At the LAK level, YPd5Al2 (I4/mmm) (r2SCAN-relaxed structure) shows a ballistic conductance per area (across the (001) plane) of 0.230 ×10¹⁵ S/m², a ballistic conductance per area (across the (100) plane) of 0.380 ×10¹⁵ S/m², a ballistic conductance per area (across the (110) plane) of 0.430 ×10¹⁵ S/m², a ballistic conductance per area (across the (101) plane) of 0.379 ×10¹⁵ S/m² and a ballistic conductance per area (across the (111) plane) of 0.423 ×10¹⁵ S/m².
According to LAK, Ti6Si2B (P-62m) (r2SCAN-relaxed structure) has a ballistic conductance per area (across the (0001) plane) of 0.722 ×10¹⁵ S/m², a ballistic conductance per area (across the (10-10) plane) of 0.239 ×10¹⁵ S/m², a ballistic conductance per area (across the (11-20) plane) of 0.249 ×10¹⁵ S/m² and a ballistic conductance per area (across the (10-11) plane) of 0.633 ×10¹⁵ S/m².
According to DFT-r2SCAN, V3CAs (Cmcm) (at the r2SCAN equilibrium geometry, lattice constants ordered a < c < b) has a ballistic conductance per area (across the (111) plane) of 0.646 ×10¹⁵ S/m².
At the r2SCAN+SOC level, HfAuGa (P-6m2) (r2SCAN-relaxed structure) shows a ballistic conductance per area (across the (0001) plane) of 0.194 ×10¹⁵ S/m², a ballistic conductance per area (across the (10-10) plane) of 0.176 ×10¹⁵ S/m², a ballistic conductance per area (across the (11-20) plane) of 0.179 ×10¹⁵ S/m² and a ballistic conductance per area (across the (10-11) plane) of 0.188 ×10¹⁵ S/m².
At the r2SCAN+SOC level, ordered Mg0.5Zn0.5Ag (Fm-3m) (remark: not checked against measurements) shows a ballistic conductance per area (across the (001) plane) of 0.845 ×10¹⁵ S/m², a ballistic conductance per area (across the (110) plane) of 0.831 ×10¹⁵ S/m², a ballistic conductance per area (across the (111) plane) of 0.869 ×10¹⁵ S/m² and a ballistic conductance per area (mean over all planes) of 0.847 ×10¹⁵ S/m².
According to DFT-HSE06, TaGa3 (I4/mmm) (r2SCAN-relaxed structure) has a ballistic conductance per area (across the (001) plane) of 0.142 ×10¹⁵ S/m², a ballistic conductance per area (across the (100) plane) of 0.141 ×10¹⁵ S/m², a ballistic conductance per area (across the (110) plane) of 0.138 ×10¹⁵ S/m², a ballistic conductance per area (across the (101) plane) of 0.144 ×10¹⁵ S/m² and a ballistic conductance per area (across the (111) plane) of 0.140 ×10¹⁵ S/m².
According to DFT-PBEsol, Li2AgPb (F-43m) (r2SCAN-relaxed structure) has a ballistic conductance per area (across the (001) plane) of 0.582 ×10¹⁵ S/m², a ballistic conductance per area (across the (110) plane) of 0.576 ×10¹⁵ S/m² and a ballistic conductance per area (across the (111) plane) of 0.583 ×10¹⁵ S/m².
At the DFT-r2SCAN level, CoPtO2 (R-3m) (r2SCAN-relaxed structure) shows a ballistic conductance per area (across the (0001) plane) of 0.00876 ×10¹⁵ S/m², a ballistic conductance per area (across the (10-10) plane) of 0.413 ×10¹⁵ S/m², a ballistic conductance per area (across the (11-20) plane) of 0.448 ×10¹⁵ S/m² and a ballistic conductance per area (across the (10-11) plane) of 0.409 ×10¹⁵ S/m².
At the DFT-r2SCAN level, NiSi2P3 (Imm2) (at the r2SCAN equilibrium geometry, lattice constants ordered a < c < b) shows a ballistic conductance per area (across the (001) plane) of 0.141 ×10¹⁵ S/m², a ballistic conductance per area (across the (100) plane) of 0.313 ×10¹⁵ S/m², a ballistic conductance per area (across the (010) plane) of 0.127 ×10¹⁵ S/m², a ballistic conductance per area (across the (110) plane) of 0.305 ×10¹⁵ S/m², a ballistic conductance per area (across the (101) plane) of 0.281 ×10¹⁵ S/m² and a ballistic conductance per area (across the (011) plane) of 0.139 ×10¹⁵ S/m².
According to r2SCAN+SOC, SrNi2Ge2 (I4/mmm) (r2SCAN-relaxed structure) has a ballistic conductance per area (across the (001) plane) of 0.509 ×10¹⁵ S/m², a ballistic conductance per area (across the (100) plane) of 0.769 ×10¹⁵ S/m², a ballistic conductance per area (across the (110) plane) of 0.735 ×10¹⁵ S/m², a ballistic conductance per area (across the (101) plane) of 0.768 ×10¹⁵ S/m² and a ballistic conductance per area (across the (111) plane) of 0.739 ×10¹⁵ S/m².
According to r2SCAN+SOC, BaCdGe (P63/mmc) (r2SCAN-relaxed structure) (remark: its Fermi surface is small, so slight doping could change this greatly) has a ballistic conductance per area (across the (0001) plane) of 0.0220 ×10¹⁵ S/m², a ballistic conductance per area (across the (10-10) plane) of 0.0410 ×10¹⁵ S/m², a ballistic conductance per area (across the (11-20) plane) of 0.0413 ×10¹⁵ S/m² and a ballistic conductance per area (across the (10-11) plane) of 0.0389 ×10¹⁵ S/m².
At the DFT-HSE06 level, Re3B (Cmcm) (at the r2SCAN equilibrium geometry, lattice constants ordered a < c < b) shows a ballistic conductance per area (across the (111) plane) of 0.900 ×10¹⁵ S/m².
According to LAK, Ta2NiSe5 (Cmcm) (r2SCAN structure, axes a < b < c) (remark: without dispersion, so weakly bound layers or chains may lie too far apart) has a ballistic conductance per area (across the (111) plane) of 0.116 ×10¹⁵ S/m².
According to LAK, ZrCuGe (Pnma) (r2SCAN-relaxed structure, b < a < c) has a ballistic conductance per area (across the (111) plane) of 0.359 ×10¹⁵ S/m².
At the LAK level, η2-CuAl (remark: not checked against measurements) shows a ballistic conductance per area (across the (001) plane) of 0.614 ×10¹⁵ S/m², a ballistic conductance per area (across the (100) plane) of 0.546 ×10¹⁵ S/m², a ballistic conductance per area (across the (010) plane) of 0.627 ×10¹⁵ S/m², a ballistic conductance per area (across the (110) plane) of 0.625 ×10¹⁵ S/m², a ballistic conductance per area (across the (101) plane) of 0.578 ×10¹⁵ S/m² and a ballistic conductance per area (across the (011) plane) of 0.657 ×10¹⁵ S/m².
At the DFT-PBEsol level, LuPt (Pnma) (r2SCAN-relaxed structure, b < c < a) shows a ballistic conductance per area (across the (001) plane) of 0.404 ×10¹⁵ S/m², a ballistic conductance per area (across the (100) plane) of 0.506 ×10¹⁵ S/m², a ballistic conductance per area (across the (010) plane) of 0.587 ×10¹⁵ S/m², a ballistic conductance per area (across the (110) plane) of 0.562 ×10¹⁵ S/m², a ballistic conductance per area (across the (101) plane) of 0.437 ×10¹⁵ S/m² and a ballistic conductance per area (across the (011) plane) of 0.505 ×10¹⁵ S/m².
According to r2SCAN+SOC, RbBi2 (Fd-3m) (r2SCAN structure) (remark: without dispersion, so weakly bound layers or chains may lie too far apart) has a ballistic conductance per area (across the (001) plane) of 0.345 ×10¹⁵ S/m², a ballistic conductance per area (across the (110) plane) of 0.350 ×10¹⁵ S/m² and a ballistic conductance per area (across the (111) plane) of 0.328 ×10¹⁵ S/m².
According to r2SCAN+SOC, polarite (PdBi) (r2SCAN-relaxed structure, b < a < c) has a ballistic conductance per area (across the (111) plane) of 0.490 ×10¹⁵ S/m².
At the DFT-PBEsol level, Zr3O (R-3c) (r2SCAN-relaxed structure) shows a ballistic conductance per area (across the (0001) plane) of 0.315 ×10¹⁵ S/m², a ballistic conductance per area (across the (10-10) plane) of 0.184 ×10¹⁵ S/m², a ballistic conductance per area (across the (11-20) plane) of 0.184 ×10¹⁵ S/m² and a ballistic conductance per area (across the (10-11) plane) of 0.196 ×10¹⁵ S/m².
At the DFT-r2SCAN level, La3Se4 (I-43d) (r2SCAN structure) (remark: without dispersion, so weakly bound layers or chains may lie too far apart) shows a ballistic conductance per area (across the (001) plane) of 0.277 ×10¹⁵ S/m², a ballistic conductance per area (across the (110) plane) of 0.285 ×10¹⁵ S/m² and a ballistic conductance per area (across the (111) plane) of 0.299 ×10¹⁵ S/m².
At the r2SCAN+SOC level, YCoAl2 (Cmcm) (at the r2SCAN equilibrium geometry, lattice constants ordered a < c < b) shows a ballistic conductance per area (across the (111) plane) of 0.605 ×10¹⁵ S/m².
At the DFT-HSE06 level, LaSn2 (Cmmm) (at the r2SCAN equilibrium geometry, lattice constants ordered a < c < b) shows a ballistic conductance per area (across the (001) plane) of 0.378 ×10¹⁵ S/m², a ballistic conductance per area (across the (100) plane) of 0.441 ×10¹⁵ S/m², a ballistic conductance per area (across the (010) plane) of 0.293 ×10¹⁵ S/m², a ballistic conductance per area (across the (110) plane) of 0.432 ×10¹⁵ S/m², a ballistic conductance per area (across the (101) plane) of 0.400 ×10¹⁵ S/m² and a ballistic conductance per area (across the (011) plane) of 0.375 ×10¹⁵ S/m².
According to DFT-PBEsol, Au4Al (P213) (r2SCAN structure) has a ballistic conductance per area (across the (001) plane) of 0.355 ×10¹⁵ S/m², a ballistic conductance per area (across the (110) plane) of 0.363 ×10¹⁵ S/m² and a ballistic conductance per area (across the (111) plane) of 0.366 ×10¹⁵ S/m².
At the LAK level, Nb3Te4 (P63/m) (r2SCAN-relaxed structure) (remark: without dispersion, so weakly bound layers or chains may lie too far apart) shows a ballistic conductance per area (across the (0001) plane) of 0.298 ×10¹⁵ S/m², a ballistic conductance per area (across the (10-10) plane) of 0.0409 ×10¹⁵ S/m², a ballistic conductance per area (across the (11-20) plane) of 0.0406 ×10¹⁵ S/m² and a ballistic conductance per area (across the (10-11) plane) of 0.277 ×10¹⁵ S/m².
According to TASK, Cu3Sn (P63/mmc) (remark: not checked against measurements) has a ballistic conductance per area (across the (0001) plane) of 0.716 ×10¹⁵ S/m², a ballistic conductance per area (across the (10-10) plane) of 0.739 ×10¹⁵ S/m², a ballistic conductance per area (across the (11-20) plane) of 0.759 ×10¹⁵ S/m², a ballistic conductance per area (across the (10-11) plane) of 0.769 ×10¹⁵ S/m² and a ballistic conductance per area (mean over all planes) of 0.758 ×10¹⁵ S/m².
At the LAK level, BaCu2Sb2 (P4/nmm) (r2SCAN structure) shows a ballistic conductance per area (across the (001) plane) of 0.173 ×10¹⁵ S/m², a ballistic conductance per area (across the (100) plane) of 0.477 ×10¹⁵ S/m², a ballistic conductance per area (across the (110) plane) of 0.413 ×10¹⁵ S/m², a ballistic conductance per area (across the (101) plane) of 0.448 ×10¹⁵ S/m² and a ballistic conductance per area (across the (111) plane) of 0.402 ×10¹⁵ S/m².
At the DFT-r2SCAN level, Ag3O (P-31m) (r2SCAN-relaxed structure) (remark: it has a gap, or nearly one, in some functional, so may be no metal) shows a ballistic conductance per area (across the (0001) plane) of 0.133 ×10¹⁵ S/m², a ballistic conductance per area (across the (10-10) plane) of 0.110 ×10¹⁵ S/m², a ballistic conductance per area (across the (11-20) plane) of 0.111 ×10¹⁵ S/m² and a ballistic conductance per area (across the (10-11) plane) of 0.122 ×10¹⁵ S/m².
At the DFT-r2SCAN level, CsCl-type LiPb (remark: not checked against measurements; the lattice has imaginary phonons at 295 K in one or more functionals) shows a ballistic conductance per area (across the (001) plane) of 0.787 ×10¹⁵ S/m², a ballistic conductance per area (across the (110) plane) of 0.906 ×10¹⁵ S/m², a ballistic conductance per area (across the (111) plane) of 0.992 ×10¹⁵ S/m² and a ballistic conductance per area (mean over all planes) of 0.898 ×10¹⁵ S/m².
According to r2SCAN+SOC, body-centered cubic Hg (r2SCAN-relaxed structure) (remark: the lattice has imaginary phonons at 295 K in one or more functionals) has a ballistic conductance per area (across the (001) plane) of 0.311 ×10¹⁵ S/m², a ballistic conductance per area (across the (110) plane) of 0.333 ×10¹⁵ S/m² and a ballistic conductance per area (across the (111) plane) of 0.337 ×10¹⁵ S/m².
At the r2SCAN+SOC level, PtAg3 (Pm-3m) (r2SCAN structure) shows a ballistic conductance per area (across the (001) plane) of 0.655 ×10¹⁵ S/m², a ballistic conductance per area (across the (110) plane) of 0.693 ×10¹⁵ S/m² and a ballistic conductance per area (across the (111) plane) of 0.686 ×10¹⁵ S/m².
At the DFT-r2SCAN level, Ba2BiSb2 (Immm) (structure optimized with r2SCAN, axes chosen so that c > b > a) (remark: without dispersion, so weakly bound layers or chains may lie too far apart) shows a ballistic conductance per area (across the (111) plane) of 0.286 ×10¹⁵ S/m².
According to DFT-PBEsol, beta-Ta2H (structure optimized with r2SCAN, axes chosen so that c > b > a) has a ballistic conductance per area (across the (001) plane) of 0.768 ×10¹⁵ S/m², a ballistic conductance per area (across the (100) plane) of 0.951 ×10¹⁵ S/m², a ballistic conductance per area (across the (010) plane) of 0.793 ×10¹⁵ S/m², a ballistic conductance per area (across the (110) plane) of 0.877 ×10¹⁵ S/m², a ballistic conductance per area (across the (101) plane) of 0.884 ×10¹⁵ S/m² and a ballistic conductance per area (across the (011) plane) of 0.834 ×10¹⁵ S/m².